Simulation summary

formula, case, theory, remark, isotropic ²⁹Si hyperfine coupling a [MHz], axial ²⁹Si hyperfine coupling b (A∥ = a + 2b) [MHz]
silicon, "(Ge_Si–N_Si) defect complex, charge 0, spin 1/2, about C3v symmetry, nucleus: Si with 4 Si at 2.35 Å, 3.77 Å from the atom with the most spin, mean of 3 alike", PBEsol on HSE06 geometries, sensitive to the k-mesh; the isotropic part lacks core polarization, -23.4, -3.53